| formula | symmetry | case | method | remark | log₁₀ ceq (dissolved S atoms per host atom, T = 100 °C) | log₁₀ ceq (dissolved S atoms per host atom, T = 400 °C) | log₁₀ ceq (dissolved S atoms per host atom, T = 800 °C) |
|---|---|---|---|---|---|---|---|
| Ir | Fm-3m | S trapped at a vacancy, vacancies in equilibrium, under 1 bar each of H2S and H2, if no compound forms | PBEsol on rescaled r²SCAN geometries | not checked against measurements | -33.3 | -19.1 | -12.4 |